Compound & System & Method & Remark & QCC C_Q for Zn-67 [MHz] & Asymmetry η$_{Q}$ of the quadrupole coupling tensor \\
\hline
low-density non-crystalline InGaZnO$_{4}$ (mass density 4.75 g/cm³) & Zn atom (bonded to 4 O; 3.82 Å from the defect) at an O vacancy (charge +2; the missing O was bonded to 1 In and 2 Ga; nearest metals In at 2.0 Å, Ga at 2.7 Å, Ga at 3.0 Å, Ga at 3.2 Å and Ga at 3.7 Å) & r2SCAN & such values missed their lab check; a learned potential made the glass; includes a lasting rearrangement of the glass & 32.0 & 0.36 \\